Simulation summary

Compound & Space group & System & Functional & Remark & Result \\
\hline
bare Ru(0001) & - & C atom (in C9H9O3Ru; bonded to 2 H, C and Ru) of the adsorbed product of the step Ru(dmbd)(CO)3 → C9H9O3Ru* + H* (Ru(dmbd)(CO)3 dissociates at a C-H bond of one of the diene's methyls; dmbd = 2,3-dimethylbutadiene), coverage 0.99 per nm² & RPBE ΔSCF on r2SCAN+rVV10 geometries & its lab check passed, but had no case like this; the product may have lower forms & C 1s XPS peak position on a Fermi-referenced binding-energy scale calibrated with one measured line 284.25 eV \\
gaseous MoOCl4 & - & name: tetrachlorooxomolybdenum & binary-encounter-Bethe (BEB) theory on Hartree-Fock orbitals with an ωB97M-V threshold & not checked against measurements; Hartree-Fock's electronic state may differ from DFT's & maximum total EI cross section 16.2 Å²; electron energy at the ionization cross section maximum 78 eV \\
Cu (111), bare & - & reaction C2H3O2* → C2H3O* + O* at a full inhibitor layer of acetic acid (bound by AcOH → C2H3O2* + ½ H2; 6.7 per nm²), 1.48 nm² cell & RPBE//r2SCAN+rVV10 & r2SCAN+rVV10 missed its lab check on layers' densities and losses; the products may lie far above their lowest places & energy change of reaction, with the products still adsorbed 2.71 eV \\
clean Si-terminated CaSi$_{2}$(0001) surface (R$\bar{3}$m) & - & cut with its top layer 0.95 Å above the next (Si) layer, primitive surface cell & r2SCAN + Boltzmann transport & this method missed its lab check on pure metals & surface diffuseness 1 − p (0 = fully specular) 0.096; thickness-normalized surface resistivity contribution, Δρ·t per surface, thick film 3.24 μΩ cm nm; pre-relaxation diffuseness 1 - p of electron scattering (0 if perfectly specular) 0.096; thickness-normalized surface resistivity contribution, Δρ·t per surface, thick film, hypothetical perfectly diffuse surface 33.85 μΩ cm nm \\
polar orthorhombic (Pca21) ZrO2 with Fe on 12.5% of the cation sites and compensating vacancies on 3.12% of the O sites & - & stress-free, one quasi-random Zr28Fe4O62 cell & DFT (LDA) & not checked against measurements & a-axis length 5.200 Å; b lattice parameter 4.999 Å; lattice constant c 5.028 Å \\
AlN(10$\bar{1}$0) surface without adsorbates & - & reaction SiH4(g) → SiH3* + H* (dissociative adsorption; SiH3 goes to the N atom and H to the Al atom) at two bonded surface atoms (bare Al and bare N), 1.23 nm² cell & r2SCAN+rVV10 & - & zero-point energy correction to the activation energy from the adsorbed state 0.00 eV; ΔZPE of the transition state relative to the separated reactants 0.07 eV; ZPE contribution to the adsorption energy of the precursor state before reaction 0.07 eV; zero-point vibrational contribution to the energy of reaction, with the separated reactants as the zero of energy and the product as the final state 0.07 eV \\
the reaction Al(CH3)2ClF* → Al(CH3)2Cl* + F* on Al/Ir-terminated IrAl(110) & - & - & harmonic transition-state theory on rev-vdW-DF2 & this method missed its lab check on barriers & log10 k$_{fwd}$ (s⁻¹) at 200 °C 2.6; log10 k$_{fwd}$ (s⁻¹) at 300 °C 4.5; log10 k$_{fwd}$ (s⁻¹) at 400 °C 5.9; base-10 logarithm of the per-site reverse rate constant in s⁻¹ at 300 °C and unit coverages 6.6 \\
rutile (titanium(IV) oxide) & - & W$_{\mathrm{i}}$, in the growth that favours it most, with chemical potentials relative to the elements of 0 eV for W & r2SCAN with HSE06 band edges & a lower state may be missing; the guest may have taken a host atom's site; not checked against measurements & defect formation energy at the valence band maximum (q = +4) -9.38 eV \\
aqueous [VOCl(OH)3]²⁻ & - & distorted trigonal bipyramidal, doublet & B3LYP-D4/C-PCM with no outer waters & - & maximum harmonic vibrational wavenumber 3795 cm^-1 \\
H$_{2}$O on Si-terminated tetragonal MoSi$_{2}$(112) with 12.1 preadsorbed O atoms per nm² & - & 1.24 nm² cell & RPBE//rev-vdW-DF2 & the same calculation in rev-vdW-DF2 missed its lab check on clean surfaces; the surface itself rearranges; the layer has a lower arrangement that the search missed; may include a further rebuilding of the surface & binding energy to the surface (negative if bound) -0.80 eV; change in adsorption energy relative to the clean surface (positive = weaker binding) -0.66 eV \\
amorphous InZnO_x (In/Zn = 1/1) & - & In atom (bonded to 5 O; 2.73 Å from the defect) at an O vacancy holding two H (charge +2; as one H on metal and a hydroxyl; the missing O was bonded to 3 In and 1 Zn; nearest metals Zn at 1.9 Å, In at 2.2 Å, In at 2.2 Å, In at 2.7 Å and Zn at 3.3 Å) & DFT (r2SCAN) & such values missed their lab check, which had only other elements; a learned potential made the glass; the structure isn't a minimum in HSE06 & C_Q(¹¹⁵In) -260 MHz; EFG asymmetry parameter η 0.48 \\
the gas-phase ion-pair formation e⁻ + LaCl3(PH3) → LaCl3⁻ + PH3⁺ + e⁻ & - & - & CCSD(T)//ωB97X-D3(BJ) & not checked against measurements & thermodynamic energy threshold E$_{thr}$ at 0 K 8.98 eV \\
amorphous 2:1:1 indium-gallium-zinc oxide & - & O atom (bonded to 1 In, 1 Ga and 1 Zn; 2.07 Å from the defect) at interstitial H (charge +1; as a hydroxyl; nearest metals In at 2.6 Å, In at 2.8 Å, Ga at 2.8 Å, In at 2.9 Å and Ga at 3.1 Å) & DFT (r2SCAN) & not checked against measurements; a learned potential made the glass; without the cell's charged background, about 0.2 eV higher per unit of positive charge; with the core hole its sign may differ & initial-state O 1s core-level shift (CLS) from the mean O binding energy in the defect-free film 0.26 eV; O 1s binding energy shift without final-state effects, relative to the same atom in the absence of the defect 0.33 eV \\
gas-phase cleavage of the parent ion TaOBr$_{2}$⁺ into the fragment ion TaOBr⁺ and atomic Br & - & - & ωB97M-V//ωB97X-D3(BJ) & not checked against measurements & D(0 K) 3.82 eV \\
SiO2 & P3121 & α-quartz structure, in shear on (0001) along [-12-10], other stresses relaxed & DFT (r2SCAN) & the indices depend on the axes' setting, which may be turned 180° about c from the usual one & elastic strain energy per atom at a shear strain of 1.4% 0.4 meV atom⁻¹; elastic strain energy per atom at a shear strain of 3.5% 2.5 meV atom⁻¹; elastic strain energy per atom at a shear strain of 7% 9.7 meV atom⁻¹; elastic strain energy per atom at a shear strain of 10.5% 21.7 meV atom⁻¹ \\
polar orthorhombic (Pca21) Hf0.5Zr0.5O2 with Mg on 3.12% of the cation sites and compensating vacancies on 1.56% of the O sites & - & (001) film at 0% biaxial strain, one quasi-random Zr16Hf15MgO63 cell & DFT (r2SCAN) & not checked against measurements & a-axis length 5.258 Å; b lattice parameter 5.049 Å; lattice constant c 5.089 Å \\
amorphous 5:1:3 indium-gallium-zinc oxide & - & O atom (bonded to 4 In at 2.09 to 2.24 Å), defect-free, quenched sample 2 & LAK on r2SCAN geometries & such values missed their lab check; a learned potential made the glass & ¹⁷O quadrupole coupling C_Q (eQV_zz/h) 1.85 MHz \\
the third transition state in the aqueous cleavage of the Si-Si bond of SiH(OSiH3)2-SiH3 (a cluster model of silicon's native oxide) by F⁻ & - & 3 further explicit waters, etchant at 1 mol/L, associative path; at this point: Si-O forms & ωB97M-V/SMD//B3LYP-D4 & - & intrinsic atomic orbital (IAO) charge on the Si center 1.69 e; intrinsic atomic orbital (IAO) charge of the departing silicon -0.29 e; Wiberg bond order (WBO) of the forming silicon–oxygen bond 0.24 \\
the aqueous cleavage of the Si-Si bond of SiH(OH)-Si on an edge of a ten-atom cage cut from silicon and capped with H, as on a (100) face (a cluster model of silicon) by F⁻ & - & 3 further explicit waters, etchant at 1 mol/L, associative path & r2SCAN-D4/SMD//B3LYP-D4 & this method missed its lab check; no saddle was found, so a constrained structure stands in for it & free energy of the second transition state (Si–Si bond breaking) with respect to the isolated reactants at 25 °C 37.8 kJ mol⁻¹ \\
wz-AlN with a cation-site B concentration of 16.7% & - & (0001) film at +2% biaxial strain, one quasi-random Al40B8N48 cell, single domain & r2SCAN+rVV10 & this method missed its lab check & substrate-clamped piezoelectric constant d$_{33}$,f in the out-of-plane direction 5.15 pm/V \\
gaseous Si(SiMe3)F2 & - & name: difluoro(trimethylsilyl)silicon & CCSD(T)//ωB97X-D3(BJ) & - & AIE 6.76 eV \\
low-density a-InGaZnO$_{4}$ model with ρ = 5.53 g·cm⁻³ & - & O atom (bonded to 1 In, 1 Ga and 2 Zn; 3.64 Å from the defect) at interstitial H (charge -1; as a hydroxyl; nearest metals Zn at 2.6 Å, In at 2.8 Å, Ga at 2.9 Å, Ga at 2.9 Å and In at 3.1 Å) & DFT (r2SCAN) & such values missed their lab check; a learned potential made the glass; it may ionize in a larger cell; metals trap two of the electrons, and in HSE06 such forms are almost never as stable as charge +1 & ¹⁷O quadrupole coupling C_Q (eQV_zz/h) -3.31 MHz; EFG asymmetry parameter η 0.66 \\
rupture of the Si–N bond of Si(NH$_{2}$)$_{3}$-NHSiH$_{3}$ (a model cluster for silicon nitride) by a water molecule with the aid of the F⁻ anion in aqueous solution & - & 3 further explicit waters, etchant at 1 mol/L, associative path & ωB97M-V/C-PCM//B3LYP-D4 & this method missed its lab check; in ωB97M-V/SMD it lies below a neighboring minimum, so is no barrier from that side & Gibbs free energy change at 25 °C from the isolated reactants to the third transition state (transfer of hydrogen) 60.2 kJ mol⁻¹; free energy of the Si–N bond-breaking transition state TS4 relative to the isolated reactants at 25 °C 54.3 kJ mol⁻¹ \\
NiSi2 & Fm-3m & slip by 1/2[1-10] on (111), between atomic planes 1.55 Å apart & RPBE on r2SCAN geometries & not checked against measurements & γ$_{us}$ (normal relaxation only) 934 mJ/m² \\